Computed values

r2SCAN+rVV10 gives a free-standing (101) film of 8 cation layers cut from polar orthorhombic (Pca21) ZrO2 (polar axis c, with 2 H2O taken up on each face and 1 × (H⁺ taken off on the positive face and H⁺ added on the negative face) per 37 Å² cell) (remark: not checked against measurements; sensitive to the arrangement of H) a vacuum level at the polarization's positive face minus that at its negative face of 1.01 eV and a change in ionisation energy from the bare film (from the bulk band edge, mean of both faces) of -0.61 eV. harmonic transition-state theory on RPBE//rev-vdW-DF2 gives the reaction CH3CCHCC* → CH3CCH* + C2* on Mo(321) (remark: the barrier may be far too high, as the path may not begin at the reactant's lowest pose) a log10 of the forward rate constant in s⁻¹ (200 °C) of 3.7, a log10 of the forward rate constant in s⁻¹ (300 °C) of 5.3, a log10 of the forward rate constant in s⁻¹ (400 °C) of 6.4 and a log10 of the backward rate constant in s⁻¹ (300 °C, per site at unit coverages) of -1.2. scalar-relativistic r2SCAN predicts that a two-atom system of uncharged Ge and Au in free space (minimum-energy electronic state among those found) has a highest occupied orbital energy (1.4 Å apart) of -4.40 eV, a highest occupied orbital energy (1.5 Å apart) of -4.32 eV, a highest occupied orbital energy (1.6 Å apart) of -4.28 eV, a highest occupied orbital energy (1.8 Å apart) of -4.26 eV, a highest occupied orbital energy (2 Å apart) of -4.32 eV and a highest occupied orbital energy (2.2 Å apart) of -4.42 eV. B2GP-PLYP-D3(BJ)//ωB97X-D3(BJ) predicts that dissociative electron capture by gaseous AlHF2 to give AlHF⁻ and atomic fluorine (remark: not checked against measurements) has a thermochemical threshold energy at 0 K of 5.54 eV. transition-state theory on optB88-vdW//r2SCAN+rVV10 (no better than guessing on published processes) predicts that the initial uptake of tricarbonyl(trimethylenemethane)ruthenium after the inhibitor acetylacetone (enol) (100 Pa; a full layer wherever it stays) on bare Ru(0001) vs. methylated a-SiO2 as a SiOCH model (2.8 nm⁻² Si-CH3, 1.4 nm⁻² OH) (precursor gas at 10 Pa) (remark: r2SCAN+rVV10 missed its lab check on sticking probabilities; first steps on ideal surfaces, not a film's selectivity; one patch of a glass that a learned potential made; the limits are for a further step that takes 1 s or no time; the slab may have a lower form; this approach missed its lab check on selectivity; uptake on Ru(0001) is rough; uptake on SiOCH may be too low) has a lower limit of log10 of the uptake rate on Ru(0001) over that on SiOCH (250 °C) of -0.9, a lower limit of log10 of the uptake rate on Ru(0001) over that on SiOCH (350 °C) of -0.8, a upper limit of log10 of the uptake rate on Ru(0001) over that on SiOCH (250 °C) of 0.7 and a upper limit of log10 of the uptake rate on Ru(0001) over that on SiOCH (350 °C) of 2.7. r2SCAN+rVV10 predicts that Ga and Lu co-doped wurtzite AlN (12.5% and 12.5% of cation sites, respectively) (stress-free, Al36Ga6Lu6N48 SQS supercell, one configuration) has a density of 4.827 g/cm³, an effective polar phonon frequency (perpendicular to c) of 621 cm-1 and an effective polar phonon frequency (along c) of 559 cm-1. r2SCAN+rVV10 gives the reaction Si-H + H2O → Si-OH + H2 of one molecule with one Si-H bond in hydrogenated amorphous silicon carbon nitride (SiCN:H) with 39 at.% H (model composition Si36N22C28H54) (at one 1.48 Å bond picked for a low product, with the attacked Si bonded to 2 H, 1 N and 1 C, and the leaving H to 1 Si) (remark: the glass is a bond-switching model) a calculated gap of the cell at Γ (before the molecule comes) of 3.94 eV, a calculated gap of the cell at Γ (with the molecule beside it, before it reacts) of 3.80 eV, a calculated gap of the cell at Γ (at the transition state) of 3.88 eV and a calculated gap of the cell at Γ (in the product) of 4.02 eV. r²SCAN gives a Ga atom (bonded to 4 O; 3.66 Å from the defect) at an O vacancy holding two H (charge 0; as two H on metals; the missing O was bonded to 3 Ga; nearest metals Ga at 1.7 Å, Ga at 1.9 Å, Ga at 2.1 Å, Ga at 2.9 Å and Ga at 3.2 Å) in Ga2O3 in the amorphous state (remark: not checked against measurements; a learned potential made the glass; with the core hole its sign may differ) an initial-state Ga 1s binding-energy shift (relative to its element's mean in the defect-free film) of 0.20 eV and an initial-state Ga 1s binding-energy shift (relative to the same atom without the defect) of 0.08 eV.